InZnAg<sub>2</sub>Sc<sub>4</sub> (R-3m, #166); DFT-r2SCAN; 450 nm reflectance 44 %; 550 nm reflectance 43 %; 633 nm reflectance 43 %; 650 nm reflectance 44 %
HgBiCsBr<sub>6</sub> (P312, #149); r2SCAN+rVV10; average Bader volume per Cs atom 40.4 Å^3; average Bader volume per Bi atom 22.2 Å^3; average Bader volume per Hg atom 21.2 Å^3; average Bader volume per Br atom 41.1 Å^3
V4Mo3Mn (P4/mmm); DFT-r2SCAN; average spin moment per Mn atom including induced moments 2.51 μ_B
GaPtCaSr (Amm2, #38); DFT-r2SCAN; bandwidth of hyperbolic dispersion 0.00 eV; mean imaginary dielectric constant ε₂ due to interband transitions at wavelengths of 800 to 2500 nm 25
Ca2SiO3Cl2 (I4/m); DFT-r2SCAN; energy above the convex hull 0.0 meV/atom; cohesive energy 5.57 eV/atom; density 2.82 g cm⁻³
Ta<sub>4</sub>BaO<sub>6</sub> (P4/mmm, #123); DFT-r2SCAN; mean atoms-in-molecules (AIM) charge on Ba 1.60 e; mean atoms-in-molecules (AIM) charge on Ta 1.63 e; mean atoms-in-molecules (AIM) charge on O -1.35 e
CoPd2F9 (C2); DFT-HSE06; maximum absolute local magnetic moment on Co (atomic-sphere integration) 2.65 μ_B; maximum absolute local magnetic moment on Pd (atomic-sphere integration) 0.34 μ_B
SnPtCeH<sub>2</sub> (P6<sub>3</sub>/mmc, #194); DFT-r2SCAN; volume magnetization μ<sub>0M</sub> 0.14 T; Fermi-level spin polarization 34 %
Ag<sub>2</sub>YLa (P4/mmm, #123); DFT-r2SCAN; ratio of absorption cross-section to particle volume for a small sphere suspended in water at wavelengths of 400 to 700 nm 28 μm²/μm³; ratio of absorption cross-section to particle volume for a small sphere suspended in water at wavelengths of 700 to 1350 nm 7.2 μm²/μm³
AgLa<sub>2</sub>Si<sub>2</sub> (P4/mbm, #127); DFT-r2SCAN; ratio of absorption cross-section to particle volume for a small sphere suspended in water at wavelengths of 400 to 700 nm 14 μm²/μm³; ratio of absorption cross-section to particle volume for a small sphere suspended in water at wavelengths of 700 to 1350 nm 6.3 μm²/μm³
SrBa<sub>2</sub>Li<sub>4</sub>P<sub>4</sub> (Immm, #71); r2SCAN+SOC; spin-orbit-induced spin splitting in the valence band 0.00 meV; linear spin-splitting coefficient for holes 0.00 eV Å; energy separation of the spin-split conduction bands 0.00 meV; spin-splitting parameter α of the conduction band 0.00 eV Å
IrCaGe<sub>2</sub> (Cmcm, #63); DFT-r2SCAN (remark: metallic, and in good metals electrons carry most of the heat); K/G 4.19; v<sub>l</sub> 4.01 km s⁻¹; transverse speed of sound 1.71 km s⁻¹; mean sound velocity v<sub>m</sub> 1.93 km s⁻¹; Debye temperature T<sub>D</sub> 212 K; minimum lattice thermal conductivity κ<sub>min</sub> 0.56 W/mK